With HSE06+D3, we obtain for XeF2 (I4/mmm) a cell volume per atom of 23.0 Å3/atom.
With SCAN+rVV10, we obtain for Ga4AlP3As2 (R3m) an electron band mass of 0.11 m_0.
With r²SCAN, we obtain for AlPtGe (F-43m) (remark: without LO-TO splitting) a highest optical phonon frequency at Γ of 255 cm^-1.
Calculations on Cu2Ti (P6/mmm) with BEEF-vdW (remark: without LO-TO splitting) yield a highest optical phonon frequency at Γ of 234 cm^-1.
Calculations on AlGaMgSe2STe (P1) with GGA-PBEsol yield a ΔHf of -0.80 eV atom⁻¹.
With GGA-PBEsol, we obtain for SnLi2GeTe4 (Fmm2) (remark: doubtful: it relaxed to a cell whose proportions differ from the given one's by over 8%) a DOS within ~0.2 eV of EF of 0.086 states/eV per atom, a G_Hill of 9.62 GPa, an isotropic Young's modulus in the Voigt–Reuss–Hill (VRH) scheme of 24.81 GPa, an isotropic Poisson ratio (VRH) of 0.289, a longitudinal sound speed in the polycrystalline material of 2.544 km/s and an isotropic aggregate VS of 1.385 km/s.
With HISS+SOC, we obtain for AgIrLa2 (P4/mmm) a calculated Eg of 0.00 eV.
Calculations on Al2RhNb (P4/mmm) with r²SCAN (remark: doubtful) yield a mean Fermi velocity ⟨vF⟩ of 5.132 10⁵ m/s.